GFN1-xTB (tight binding) gives RuO₂ [I4₁/amd] an energy relative to the Pa-3 structure of 84.02 meV/atom.